Crystal; Space group; System; Functional; Surface energy [J/m2]
Cu3 Mn2 O4 S4 Sr4(001) surface; Ibam; half a plane of Cu termination above 2 S; DFT (r2SCAN); 0.7
Ca3Ga3Ge3O14; P321; (10-10) surface, ending in O over Ca; DFT (r2SCAN); 0.9
B4 Co4 Tb1(101) surface; P42/nmc; half a plane of Tb2B2 termination above Co, Co2B3, Co, Co, Co2B3, Co, Tb2B2 and Co; DFT (r2SCAN); 2.7
Ba1 Mo3 O10(10-1) surface; P21/c; 2 O termination above O, Mo, MoO, O, half a plane of O, Ba, O, Mo, 2 O, O, 2 O, O and Mo, pattern: 2 of 2 that end so; DFT (r2SCAN); 0.3
O6 Sr2 W1 Zn1(100) surface; I4/m; O termination above O; DFT (r2SCAN); 1.1
Ag1 F6 Rh1(010) surface; P-1; F termination above 2 F; DFT (r2SCAN); 0.2
Hf1 Nb1 O4(100) surface; I41md; O termination above HfNbO2; DFT (r2SCAN); 0.9
cubic K2PtBr6(110) surface; Fm-3m; 2 Br termination above K2PtBr2; r²SCAN+rVV10; 0.2
AgGeTaO5; C2/c; (001) surface, ending in half a plane of AgGeO over O; DFT (r2SCAN); 1.2
Ba3 F3 N1(001) surface; P21/m; Ba termination above F; DFT (r2SCAN); 0.3
H1 Li1 O4 S1(011) surface; P21/c; HO termination above O; r²SCAN+rVV10; 0.4
Mg3MnO2(BO3)2; C2/m; (11-1) surface, ending in O over O and O; r²SCAN+U; 1.0
ScSnO2; R-3m; (10-11) surface, ending in half a plane of Sn over O; DFT (r2SCAN); 1.0
Ba3InP3; Pnma; (001) surface, ending in half a plane of Ba over Ba, P, P, P, Ba, In, In, Ba, P, P, P, Ba, 2 Ba and Ba; r²SCAN+rVV10; 0.5
Fe1 P1 Ta4(001) surface; P4/mcc; half a plane of FeP termination above 4 Ta; DFT (r2SCAN); 2.5
inverse spinel NiGa2O4(110) surface; Imma; half a plane of Ga termination above NiGaO4; r²SCAN+U; 1.6
O1 Zr3(11-23) surface; R-3c; half a plane of O termination above 3 Zr; DFT (r2SCAN); 1.8
MgSnF6; R-3; (10-14) surface, ending in half a plane of F over half a plane of F and MgSnF2; DFT (r2SCAN); 0.8
FeIr3; I4/mmm; (112) surface, ending in FeIr3 over FeIr3; DFT (r2SCAN); 2.4
C4 N1 Zr5(10-11) surface; R-3m; half a plane of N termination above Zr; DFT (r2SCAN); 3.4
Na2Nb2(P2O7)3; P63/m; (11-20) surface, ending in 4 O over 2 O (out of P2O2), half a plane of O, 2 P (out of P2O2) and P4O; DFT (r2SCAN); 1.0
Cu1 Mg1 P1(100) surface; Pnma; Mg termination above Cu; DFT (r2SCAN); 1.0
Cl4 S1 Tl6(100) surface; P4/mnc; half a plane of Tl2S termination above Tl; r²SCAN+rVV10; 0.3
Mn1 Ta5(001) surface; P4/mmm; half a plane of Mn termination above Ta; DFT (r2SCAN); 3.2
Fe5 Ga2 Si1(100) surface; I4/mmm; Fe5 Ga2 Si1 termination above Fe5 Ga2 Si1; DFT (r2SCAN); 1.7
BGO (Bi4Ge3O12); -; (100) facet, half a plane of Bi termination above O (out of GeO4), half a plane of O, half a plane of Ge, 2 O, half a plane of O, 2 Bi, GeO3 (out of GeO4), half a plane of Bi and 2 O; DFT (r2SCAN); 1.0
AlPO4·2H2O; P21/c; (001) surface, ending in half a plane of H over O, H, O, O, PH, AlO, O, H, O and OH; DFT (r2SCAN); 0.4
Al1 Ga1 Se3(010) surface; Cc; AlSe2 termination above Ga2Se2; r²SCAN+rVV10; 0.6
Ag1 Hf1(100) surface; P4/nmm; half a plane of Ag1 Hf1 termination above Ag1 Hf1; DFT (r2SCAN); 2.0
Ho2 O14 S2 Te2 Zn1(001) surface; P-1; Ho termination above O; DFT (r2SCAN); 0.8
B1 Nb1 Ta1(110) surface; Cmcm; Nb termination above Ta; DFT (r2SCAN); 3.8
La1 Mo1 O4(010) surface; C2/c; 2 O termination above La; r²SCAN+U; 0.7